Calculated properties

Calculations on Ba1 Hf1 N2 in I-42d with DFT (r2SCAN) (remark: doubtful) yield a m_e* of 0.84 m₀.
With rVV10, we obtain for Cu1 Mn1 Se2 in P-4m2 a lowest zone-center optical phonon frequency (negative if imaginary) of 94.47 cm⁻¹.
Calculations on C1 Se2 Ta1 V1 in P3m1 with r2SCAN+D3(BJ) yield a lowest zone-center optical phonon frequency (negative if imaginary) of 107.7 cm⁻¹.
With DFT (r2SCAN), we obtain for As2 La1 Ni2 Zn1 in P-3m1 a ρ_calc of 7.764 g/cm3, a nearest-neighbor distance averaged over all atoms of 2.559 Å, a lattice parameter a of 4.077 Å, a unit-cell parameter c of 7.006 Å and an avg. NN distance at the Zn site (12 neighbors) of 2.679 Å.
With DFT (PBEsol), we obtain for ZrGe in P63/mmc an electrical resistivity at 300 K of 16 uOhm cm. In the lab, ZrGe (Pnma) shows a resistivity of 61.8 μΩ cm (298 K).
With AM05, we obtain for Be4 O3 S1 in P-43m a ⟨ε_∞⟩ of 3.919, a mean long-wavelength refractive index of 1.980 and an optical birefringence (extraordinary minus ordinary) of 0.000.
With HSE12, we obtain for Bi2 O1 Sr4 in I4mm a calculated bandgap of 1.7 eV.
With DFT (PBEsol), we obtain for Hf1 Ni1 Si3 Zr1 in Amm2 a calculated bandgap of 0.0 eV.